First-principles data

## K$_{3}$W$_{4}$O$_{12}$ (Im$\bar{3}$m), at 8 GPa
LDA results
calculated energy gap: 0.00 eV

## BiFe2O6Ti (No. 146)
CHGNet 0.3.0 (machine-learned potential) results
volume: 12.1 Å³ per atom